Simulation summary

We ran B3LYP-D4/C-PCM on the third TS of the aqueous Si(OH)3-OSiH3 + H3PO4 reaction (Si-O bond-breaking pathway, cluster model of SiO2) (1 further explicit water, etchant at 1 mol/L, associative path; at this point: Si-O breaks) and found that its Si-O bond distance (bond to the leaving group) is 2.414 Å and its imaginary-mode frequency ν_i (magnitude) is 83 cm^-1.

When the ligand transfer F* + BCl3 → Cl* + BFCl2, which hands Cl to a top Hf atom (originally bonded to 6 F) on amorphous-phase HfOF2 (1.39 nm² cell) is calculated with rev-vdW-DF2//r2SCAN+rVV10 (remark: not checked against measurements; one site of one small amorphous model), the E_ads of the reactant prior to reaction (more negative = stronger binding) is -0.42 eV, the reaction energy from the separated reactants to the separated products is -0.29 eV, the energy change from the separated reactants to the products as adsorbed, desorption not included is -0.54 eV and the energy of the desorbed gaseous product relative to its adsorbed state is 0.25 eV.

When the band of the scissor of PH2 bonded to Ge (one mode per cell) at the reacting site after the step PH3(g) → PH2* + H* (at two bonded surface atoms (bare Ge and bare Ge)) on otherwise H-covered Ge(110) (1.4 nm² cell) is calculated with r2SCAN+rVV10 (remark: not checked against measurements; the product may have lower forms), the IR intensity per cell from the dynamic dipole normal to the surface is 0.1 km/mol.

When Ti-O bond breaking by F⁻(aq) in TiO2 modeled as a Ti(OH)3-OTi(OH)3 cluster (6 further explicit waters, etchant at 1 mol/L, a path on which the metal first binds the new group) is calculated with PBE0-D3(BJ)/SMD//B3LYP-D4 (remark: this method missed its lab check; the metal has fewer neighbors than in many solids, so may react far more easily than its film; the metal may hold too few waters; ωB97M-V's barriers on metals are below measured ones; forms with a further bridge, which can be much lower, were left out), the largest free energy barrier at 25 °C measured from the reactants or any preceding minimum is 51.7 kJ mol⁻¹ and the log10 of the reaction rate per bond in 1/s from the Eyring equation at 25 °C with 1 M etchant is 3.7.

When N_O point defect close to the interface of amorphous Al2O3 on amorphous InGaZn4O7 (0.0 Å into the amorphous Al2O3 from interface 1, at a site bonded to 2 Al + 2 Zn) is calculated with DFT (r2SCAN) (remark: one site in one model; a metastable level in HSE06; the glass itself may hold the carrier; not converged with the cell's size; the same calculation in HSE06 missed its lab check), the (+1/0) charge transition level above the VBM of amorphous InGaZn4O7 is 0.75 eV.

When interstitial O in HfO2 (Pca21) (net spin 1 μB at charge +1 and 0 μB at charge 0) is calculated with DD-r2SCAN (remark: one charge is never the lowest (negative U); such values missed their lab check), the emission FWHM at 0 K for electron capture in charge state +1 is 0.57 eV.

We ran r2SCAN ΔSCF on HSE06 geometries on a C atom (bonded to 1 O at 1.43 Å and 3 Si at 1.90 to 1.95 Å; 3.0 Å from the defect's centre; 0.8 Å into the 4H-SiC from the interface at the C face (000-1) of 4H-SiC) at interstitial H (charge +1; at the interface at the C face (000-1) of 4H-SiC) in a stack of 4H-SiC with a nitrided SiO2 dielectric on its polar faces (remark: atoms' shifts narrowly missed their lab check; one small model of the interface) and found that its E_B(C 1s) − ⟨E_B⟩(C 1s inside defect-free 4H-SiC) is 2.82 eV.

We ran HSE06 on r2SCAN geometries on an O atom (bonded to 2 In, 1 Ga and 1 Zn at 1.85 to 2.39 Å) in amorphous oxide with a metal composition of In:Ga:Zn = 4:1:1 (defect-free, quenched sample 5) (remark: such values missed their lab check; a learned potential made the glass) and found that its C_Q (e²qQ/h) of ¹⁷O is 4.15 MHz.